Computed values

Vacancy-mediated migration of Mg in TiSi (titanium monosilicide) (Pnma) (replacing silicon, paired with a silicon vacancy, with b < c < a) was studied in r²SCAN (remark: this method missed its lab check; an upper bound), where its activation energy of diffusion at a fixed vacancy concentration equals 2.90 eV.
the reaction H2* → 2 H* on Al/Co-terminated CoAl(110) precovered with 7.7 CH3 per nm² (in-plane cell area 0.91 nm²) was studied in harmonic transition-state theory on RPBE//rev-vdW-DF2, where its log10 of the backward rate constant in s⁻¹ (300 °C, per site at unit coverages) equals -4.3 and its log10 of the reaction probability per collision from the gas (300 °C, if the layer doesn't block it) equals -14.7.
Within r²SCAN, an O atom (bonded to 3 In and 1 Zn; 3.88 Å from the defect) at an O vacancy holding two H (charge 0; as two H on metals; the missing O was bonded to 2 In and 1 Zn; nearest metals Zn at 1.9 Å, In at 2.2 Å, In at 2.4 Å, Zn at 3.2 Å and In at 3.4 Å) in a-In-Zn-O (cation ratio In:Zn = 5:1) (remark: not checked against measurements; a learned potential made the glass; the structure isn't a minimum in HSE06; with the core hole its sign may differ) is found to have an initial-state O 1s binding-energy shift (relative to its element's mean in the defect-free film) of -0.02 eV and an initial-state O 1s binding-energy shift (relative to the same atom without the defect) of -0.03 eV.
Within r2SCAN with semicore states, an O atom (bonded to 2 In and 2 Ga at 1.99 to 2.48 Å) in a-In-Ga-O (cation ratio In:Ga = 2:1) (pristine structure from quench run 8) (remark: such values missed their lab check; a learned potential made the glass) is found to have a quadrupole coupling C_Q of ¹⁷O of 2.37 MHz.
Within ωB97M-V//ωB97X-D3(BJ), the gas-phase ion-pair formation e⁻ + YCl2(NMe2) → YCl(NMe2)⁺ + Cl⁻ + e⁻ (remark: not checked against measurements) is found to have a thermochemical threshold energy at 0 K of 7.57 eV.
diffusion of Y along the Σ11 (113)[1-10] symmetric tilt GB in fcc Rh was studied in GGA-PBEsol (remark: the same calculation in r2SCAN missed its lab check), where its segregation energy from its most stable site in bulk Rh (negative if bound) equals -0.63 eV.
Within HSE, Ca on Al's site in InAl3P4 (P-43m) (an ordered alloy) (remark: not converged with the cell's size; not checked against measurements) is found to have an emission width at 300 K (electron capture at charge 0) of 0.30 eV.
Within r²SCAN, Ga-site-doped GaSb (F-43m) with 5.5×10²⁰ Si atoms per cm³ (3.12% of that sublattice) (periodic doping, neutral charge state, lattice vectors held at pristine r2SCAN+rVV10 values, SOC off) (remark: not checked against measurements; the sampled k-points may miss some valleys) is found to have a Fermi level above the conduction band edge of 0.510 eV.
Interstitial He at the intrinsic stacking fault on (111) in Ag (metallic silver) (Fm-3m) was studied in r2SCAN (VASP) (remark: not checked against measurements), where its segregation energy (on the lowest site in the fault, negative if bound) equals -0.044 eV.
An In atom (with a share of the trapped electrons; neighbours O at 2.17, 2.28, 2.36, 2.36 and 2.37 Å; nearest metal In at 2.85 Å; 2.47 Å from the defect) at interstitial H (charge -1; as a hydroxyl; nearest metals Zn at 2.3 Å, In at 2.5 Å, Zn at 2.5 Å, In at 2.7 Å and In at 3.0 Å) in amorphous indium gallium zinc oxide with an atomic ratio of In:Ga:Zn = 3:1:1 was studied in r2SCAN ΔSCF (remark: not checked against measurements; a learned potential made the glass; metals trap two of the electrons, and in HSE06 such forms are almost never as stable as charge +1; without the cell's charged background, about 0.2 eV higher per unit of positive charge), where its core-level In 3d binding-energy shift (relative to its element's mean in the defect-free film) equals 0.07 eV.
SiCl3CH3* → CH3* + SiCl3* on Si/Ti-terminated Ti5Si3(0001) was studied in RPBE//rev-vdW-DF2 (remark: not checked against measurements; the program warned about an electronic state), where its reaction energy (each species adsorbed separately) equals -1.95 eV.
An O atom (neighbours Zn at 1.94 Å (which has 5 O), In at 1.98 Å (6 O), In at 2.03 Å (6 O); 2.8 Å from the defect) at interstitial H (charge -1; as H on metal; nearest metals Ga at 1.6 Å, Zn at 1.9 Å, Zn at 3.1 Å, In at 3.2 Å and In at 3.3 Å) in amorphous indium gallium zinc oxide with an atomic ratio of In:Ga:Zn = 2:1:3 was studied in HSE06 on r2SCAN geometries (remark: such values missed their lab check; a learned potential made the glass; usually not the lowest form at this charge; includes a lasting rearrangement of the glass), where its quadrupole coupling C_Q of ¹⁷O equals 4.64 MHz and its field-gradient asymmetry η equals 0.42.